DFT results

Task: estimate the GGA-PBEsol result for grain boundary diffusion of Ag along the Σ5 (310)[001] symmetric tilt grain boundary in fcc Cu (remark: the same calculation in r2SCAN missed its lab check; may depend on the cell's width).
Answer: migration barrier of the Ag interstitial or interstitialcy (along [001]) 1.30 eV and migration barrier of the Ag interstitial or interstitialcy (along [1-30]) 1.38 eV